Computed values

Pd3Pt4In in I4/mmm | r²SCAN | electrons per atom (filled shells, In 5p) 2.0 | band centre from the Fermi level (filled shells, In 5p) -4.43 eV
Ca5Au4Ga in P4/mmm | r²SCAN (remark: metallic, and in good metals electrons carry most of the heat) | bulk over shear modulus 2.12 | longitudinal sound speed 3.40 km/s | transverse sound speed 1.83 km/s | mean sound speed 2.04 km/s | Debye temperature 212 K | minimum lattice thermal conductivity 0.48 W/(m K)
RbMgMoCl₆ in P312 | r2SCAN+U+rVV10 | magnetisation 0.13 T
Y₄Ga₃ in R3̄ | r²SCAN | nearest neighbours (Y–Ga) 3.01 Å | nearest neighbours (Y–Y) 3.24 Å
YNbO₂(SeO₃)₂ in Cmce | r²SCAN | electrons per atom (filled shells, Y 4d) 1.1 | band centre from the valence band top (filled shells, Y 4d) -4.15 eV | electrons per atom (filled shells, Nb 4d) 2.5 | band centre from the valence band top (filled shells, Nb 4d) -3.79 eV | electrons per atom (filled shells, Se 4p) 2.0 | band centre from the valence band top (filled shells, Se 4p) -5.61 eV
C₁₂H₁₆N₆O₂₀Zn in P1̄ | r2SCAN+rVV10 | field gradient Vzz (Zn) -3.62 ×10²¹ V/m² | field gradient's asymmetry (Zn) 0.58 | quadrupole coupling size (Zn) 10.7 MHz | highest NQR line (Zn) 3.02 MHz
Sc₁₁Ir₄Sn₉ in Cmmm | r²SCAN | states at the Fermi level 0.45 per eV per atom
LiRh₄In₃ in I4/mmm | r²SCAN | states at the Fermi level per eV per atom of its element (Rh 4d) 0.51 | states at the Fermi level per eV per atom of its element (In 5s) 0.022 | states at the Fermi level per eV per atom of its element (In 5p) 0.13
potassium aurate (KAuO₂) in Cmcm | HSE06 | calculated least direct gap 3.73 eV | calculated band gap with spin-orbit coupling 3.28 eV | calculated least direct gap with spin-orbit coupling 3.76 eV
Zr6IrGa2 in P-62m | r²SCAN | absorption of a small sphere in water (400 to 700 nm) 14 μm²/μm³ | absorption of a small sphere in water (700 to 1350 nm) 5.5 μm²/μm³
Zn₇Ga₂ in P3̄1m | r²SCAN | interband ε2 (3 eV) 12 | interband ε2 (5 eV) 1.6
Gd2ReO5 in P4/n | r²SCAN | mean electron effective mass 1.20 electron masses
Ca₂CoTiO₆ in P2₁/c | r2SCAN+U | electron density of states mass 3.0 m_e | effective density of conduction states at 300 K 1.3e+20 per cm³ | distance to the next conduction band of its spin 0.00 eV | hole mass 7.8 m_e | hole density of states mass 15 m_e | effective density of valence states at 300 K 1.5e+21 per cm³
2H-VSe2 in P63/mmc | r2SCAN + spin-orbit coupling | magnetic anisotropy constant -0.91 MJ/m³ | magnetic anisotropy energy -0.35 meV per magnetic atom
TiNiIrZn in I-4m2 | r²SCAN | unscreened plasma energy of free electrons 4.65 eV | least unscreened plasma energy over polarisations 2.24 eV | lowest plasmon 14.45 eV | sunlight absorbed by an opaque piece 42 % | daylight through a 10 nm film 17 % | width of hyperbolic range 0.00 eV
Y₂TaRh₄Ge₃ in P4̄m2 | r²SCAN | interband ε2 (0.5 eV) 62 | interband ε2 (0.75 eV) 27 | interband ε2 (1 eV) 33 | interband ε2 (1.25 eV) 24 | interband ε2 (1.5 eV) 21 | interband ε2 (2 eV) 16
Ti₈Sb in I4/mmm | r²SCAN | absorption of a small sphere in water (400 to 700 nm) 14 μm²/μm³ | absorption of a small sphere in water (700 to 1350 nm) 4.4 μm²/μm³
Rb₂AmCl₆ in I4/m | r2SCAN+rVV10 | distance to the next valence band of its spin 0.03 eV
Hf₂TiNiRh₂Al₃ in Amm2 | r²SCAN | formation energy -0.80 eV per atom
La₂Mg₄IrPd in Amm2 | r²SCAN | reflectance (450 nm) 53 % | reflectance (550 nm) 56 % | reflectance (633 nm) 57 % | reflectance (650 nm) 57 %
Mg₃AgAu₂ in P3̄m1 | r²SCAN | states at Fermi level with spin-orbit coupling 0.26 per eV per atom
Ca₂La₂Rh₃ in R3̄m | r²SCAN | unscreened plasma energy of free electrons 3.25 eV | least unscreened plasma energy over polarisations 1.85 eV | lowest plasmon 10.87 eV | plasmonic quality −ε1/ε2 at 633 nm 0.28 | sunlight absorbed by an opaque piece 44 % | daylight through a 10 nm film 34 %
Sr₄NTe₂ in I4/mmm | r2SCAN+rVV10 | electrons per atom (filled shells, N 2p) 4.9 | band centre from the Fermi level (filled shells, N 2p) -3.05 eV | electrons per atom (filled shells, Te 5s) 1.8 | band centre from the Fermi level (filled shells, Te 5s) -12.96 eV | electrons per atom (filled shells, Te 5p) 5.3 | band centre from the Fermi level (filled shells, Te 5p) -4.64 eV
MgAl₅ in P1 | r²SCAN | shear modulus 26.4 GPa | Young's modulus 70.9 GPa | Poisson ratio 0.34 | density 2.61 g/cm³ | hydrostatic bulk modulus 75.0 GPa | universal anisotropy index 0.76
CaLaMgGa in F4̄3m | r²SCAN | interband ε2 (0.5 eV) 23 | interband ε2 (0.75 eV) 46 | interband ε2 (1 eV) 26 | interband ε2 (1.25 eV) 20 | interband ε2 (1.5 eV) 22 | interband ε2 (2 eV) 30
Cs3ReF8 in P63mc | r2SCAN shifted to the HSE06 gap | refractive index at long wavelengths 1.55 | electronic permittivity 2.40 | refractive index at 589 nm 1.56 | birefringence at long wavelengths 0.011 | birefringence at 589 nm 0.011 | Abbe number 67
Hf4CuGe in I422 | r²SCAN | nearest neighbours (Cu–Ge) 2.65 Å | nearest neighbours (Hf–Cu) 2.80 Å
ZnCoO(PO₄) in P1̄ | r2SCAN+U | energy above hull 66 meV/atom | density 4.51 g/cm³
Na₂MnGeO₄ in Pc | r2SCAN+U shifted to the HSE06 gap | refractive index at long wavelengths 1.67 | electronic permittivity 2.79 | refractive index at 589 nm 1.70 | birefringence at long wavelengths 0.012 | birefringence at 589 nm 0.014 | Abbe number 30
praseodymium cuprate (Pr₂CuO₄) in Cmce | r2SCAN+U | formation energy -2.83 eV per atom
PdCrIrO₆ in P3̄1c | r²SCAN | plasma frequency 1.01 eV | rms Fermi velocity 1.28 ×10⁵ m/s | resistivity times mean free path 70.8 ×10⁻¹⁶ Ω m² | lowest plasma frequency 0.92 eV | highest plasma frequency 1.15 eV | resistivity times mean free path along best axis 58.4 ×10⁻¹⁶ Ω m²
C10H6Cl2O2 in P212121 | r2SCAN+rVV10 | mean Bader basin volume (C) 9.7 Å³ | mean Bader basin volume (H) 4.9 Å³ | mean Bader basin volume (O) 15.3 Å³ | mean Bader basin volume (Cl) 27.6 Å³